Calculated properties

## Au2Cs3Cl in P4/mmm, no. 123
HSE06 results
theoretical band gap: 2.00 eV

## ordered Ga0.5Al0.5BN2 in Cm, no. 8, -2.4% biaxial (100) strain at constant perpendicular cell length
LAK results
theoretical band gap: 4.83 eV

## ε-titanium(II) oxide, +4.5% biaxial (0001) strain at constant perpendicular cell length
HSE06 results
theoretical band gap: 0.00 eV

## La2CuGe in Fm-3m
PBEsol results
theoretical band gap: 0.00 eV

## BaCs2Cl2Br2 in I4/mmm, no. 139
PBEsol results
theoretical band gap: 4.28 eV

## WTaN in P31m, no. 157, constrained to the TaNbN lattice
r2SCAN results
theoretical band gap: 0.00 eV

## Sn2ZrS3Se3 in P3m1, no. 156, uniaxial strain ∥ [11-20]: +0.75%
sX-LDA results
theoretical band gap: 1.02 eV

## 1T-PtS2 in P-3m1
r2SCAN+rVV10 results
theoretical band gap: 0.77 eV
experimental value: band gap 0.95 eV

## ZrPdSn in F-43m
PBEsol results
theoretical band gap: 0.51 eV

## AlCl3 in R-3, at 1.5 GPa
HSE06+D3 results
theoretical band gap: 6.89 eV

## ordered Rb0.5K0.5ScS2 in P-6m2, no. 187
HLE17 results
theoretical band gap: 2.21 eV

## BiAuOSe in P4/nmm, no. 129
r2SCANh results
theoretical band gap: 0.78 eV

## Rh3Ir in Pm-3m
GW (G0W0 from PBEsol) results
theoretical band gap: 0.00 eV

## MoTaAlC in P63mc
HSE06 results
theoretical band gap: 0.00 eV

## gamma-tellurium(IV) oxide, +1.5% shear deformation between [010] and [001]
HISS results
theoretical band gap: 4.85 eV
experimental value: unstrained TeO2 (amorphous): optical gap 3.79 eV (UV optical absorption)

## Pd3Si2 in R-3m, -1.2% biaxial strain in the (0001) plane
HSE06 results
theoretical band gap: 0.00 eV

## ZnWO4 in P2/c, +1.2% uniaxial strain along [001]
GW (G0W0 from HSE06) results
theoretical band gap: 4.92 eV

## monochlorogermane in Cmc2_1, no. 36, at 4.5 GPa
HSE06+D3 results
theoretical band gap: 5.88 eV

## MgCs2I4 in I4/mmm, no. 139
ωB97X results
theoretical band gap: 8.02 eV

## PtHfSe3Te in P3m1, no. 156, +0.75% (0001) biaxial strain
HSEsol results
theoretical band gap: 0.31 eV

## L12 Pd3Fe, +1.5% (110) biaxial strain
PBEsol results
theoretical band gap: 0.00 eV
experimental value: unstrained Pd3Fe (Pm-3m): band gap 0 eV (a metal, no gap)

## GaB2NAs2 in P3m1, no. 156, at 3 GPa
r2SCAN+rVV10 results
theoretical band gap: 0.30 eV

## SnYZn2N in P4/mmm, no. 123
HSE06 results
theoretical band gap: 0.00 eV

## sodium tribromide in P-1, no. 2
GW (G0W0 from PBE) results
theoretical band gap: 4.14 eV

## Mg2Ga2S5 in P-3m1
rVV10 results
theoretical band gap: 1.02 eV

## YIn2ScN4 in C2/m, no. 12
r2SCAN results
theoretical band gap: 2.34 eV

## silicon ditelluride in Ibam, no. 72, -1.5% (001) biaxial strain
HSE06+D3(BJ) results
remark: doubtful: the gap is so narrow that the bands may be crossed or inverted
theoretical band gap: 0.09 eV

## CuAgCl6 in P312, no. 149
HSE06 results
theoretical band gap: 0.00 eV

## SnSTe in C2/m
HSE06 results
theoretical band gap: 0.00 eV

## ordered Mg0.5Zn0.5Y2ScN in I4/mmm, no. 139
PBEsol results
theoretical band gap: 0.00 eV

## Sr2RaSe3 in P-3m1, no. 164
HSE06 results
theoretical band gap: 2.97 eV

## V2HfS3Se3 in P3m1, no. 156
r2SCAN+rVV10 results
theoretical band gap: 0.00 eV